| Formula | System | Functional | Remark | C_Q(²H) [MHz] | Asymmetry parameter η of the electric field gradient tensor |
|---|---|---|---|---|---|
| low-density amorphous InGaZnO4 (4.75 g/cm³) | H atom (of a hydroxyl; nearest O at 0.972 and 2.32 Å; its O has Ga at 2.05 Å (which has 5 O), Zn at 2.15 Å (4 O), In at 2.33 Å (5 O)) at interstitial H (charge +1; as a hydroxyl; nearest metals Ga at 2.4 Å, Zn at 2.6 Å, In at 2.7 Å, Ga at 3.2 Å and Zn at 3.3 Å) | LAK on r2SCAN geometries | such values missed their lab check, which had only other elements; a learned potential made the glass; includes a lasting rearrangement of the glass | 0.282 | 0.04 |
| amorphous In-Ga oxide (In:Ga = 1:5) | H atom (neighbours In at 1.68 Å (which has 4 O), Ga at 2.13 Å (3 O); nearest O at 2.42 and 2.48 Å) at an O vacancy holding one H (charge -1; as H on metal; the missing O was bonded to 1 In and 2 Ga; nearest metals Ga at 1.4 Å, Ga at 1.6 Å, In at 2.4 Å, Ga at 2.9 Å and Ga at 3.4 Å) | LAK on r2SCAN geometries | such values missed their lab check, which had only other elements; a learned potential made the glass; metals trap two of the electrons, and in HSE06 such forms are almost never as stable as charge +1 | 0.077 | 0.18 |
| amorphous In-Ga-Zn oxide (In:Ga:Zn = 1:4:1) | H atom (of a hydroxyl; nearest O at 0.974 and 2.01 Å; its O has In at 2.11 Å (which has 5 O), In at 2.17 Å (5 O)) at interstitial H (charge -1; as a hydroxyl; nearest metals Ga at 2.5 Å, In at 2.7 Å, In at 2.8 Å, In at 3.2 Å and Ga at 3.2 Å) | r²SCAN | such values missed their lab check, which had only other elements; a learned potential made the glass; metals trap two of the electrons, and in HSE06 such forms are almost never as stable as charge +1 | 0.268 | 0.09 |
| amorphous In-Ga-Zn oxide (In:Ga:Zn = 3:2:1) | H atom (of a hydroxyl; nearest O at 0.984 and 1.86 Å; its O has Zn at 1.97 Å (which has 5 O), Zn at 2.16 Å (4 O), In at 2.22 Å (6 O)) at interstitial H (charge +1; as a hydroxyl; nearest metals Zn at 2.4 Å, In at 2.5 Å, Zn at 2.5 Å, Ga at 2.6 Å and Zn at 2.7 Å) | HSE06 on r2SCAN geometries | such values missed their lab check, which had only other elements; a learned potential made the glass | 0.235 | 0.07 |
| amorphous In-Zn oxide (In:Zn = 1:2) | H atom (neighbours Zn at 1.65 Å (which has 4 O), Zn at 1.67 Å (3 O); nearest O at 2.67 and 2.73 Å) at an O vacancy holding one H (charge -1; as H on metal; the missing O was bonded to 4 Zn; nearest metals Zn at 1.7 Å, Zn at 1.8 Å, Zn at 2.3 Å, Zn at 3.2 Å and Zn at 3.4 Å) | LAK on r2SCAN geometries | such values missed their lab check, which had only other elements; a learned potential made the glass; it may ionize in a larger cell; metals trap two of the electrons, and in HSE06 such forms are almost never as stable as charge +1; includes a lasting rearrangement of the glass | 0.086 | 0.08 |